ScHf4Ir2Cu3Sn5 [C2] by r2SCAN meta-GGA -> ΔE_f -0.61 eV atom⁻¹
Sr(NO3)2 (strontium nitrate) [P2_1/m], no spin by r2SCAN+rVV10 -> ΔE_f -1.17 eV atom⁻¹ [observed: Sr(NO3)2 (Pa-3): formation enthalpy -978.2 kJ/mol (298 K)]
BeThN2 [Cmcm] by r2SCAN meta-GGA -> ΔE_f -1.56 eV atom⁻¹
Cd6SnSe4S4 [P-42m], (001) surface by r2SCAN+rVV10 -> surface formation energy 0.61 J m⁻²
orthorhombic lanthanum yttrium oxide by r2SCAN meta-GGA -> D_calc 6.00 g/cm³, energy above the convex hull of competing phases 16 meV per atom, cohesive energy per atom 7.08 eV atom⁻¹
Lu2FeCo5B2 [P4/mbm] by r2SCAN meta-GGA -> net spin moment 0.50 μ_B/atom
KLaSe2 [R-3m] by r2SCAN+rVV10 -> ΔE_f -2.10 eV atom⁻¹
PdNb7S16 [Pmma] by r2SCAN+rVV10 -> ΔE_f -1.08 eV atom⁻¹